TiSi contact to ZnSe(110) by r2SCAN => interface energy 0.83 J/m²
P4/mmm PdHg(101) grown on P4₂/mnm TiO₂(110) by r2SCAN+rVV10 (remark: this method failed a lab check: work of separation) => work of separation 0.62 J/m²
AgMn–HfO₂ interface by r2SCAN (remark: a learned potential made the glass; this method failed a lab check: effective work function on HfO₂) => effective work function 3.948 eV
β-Ga₂O₃/β-In₀.₂₅Al₀.₇₅GaO₃ heterostructure grown on β-Ga₂O₃(010) by a dielectric-dependent hybrid + SOC (remark: this method failed a lab check: barrier for holes) => hole barrier from the first layer into the second -0.018 eV